Calculated properties

r2SCAN+rVV10 run on α-cristobalite SiO2(101) with 4.9 single silanols per nm², band of the O-H stretch of hydrogen-bonded OH bonded to Si (the lower in wavenumber of 2 such; one mode per cell) at the reacting site after the step Mg-O-H* + Hf(NMe2)4 → Mg-O-Hf(NMe2)3* + HNMe2 (earlier: MgCp2 binds at O-H and loses Cp as CpH, then H2O replaces the grafted group's Cp with OH, releasing CpH), 1.6 nm² cell (remark: such values missed their lab check in r2SCAN+rVV10; the product may have lower forms) finished: harmonic frequency = 2782 cm⁻¹, harmonic frequency with H replaced by D = 2040 cm⁻¹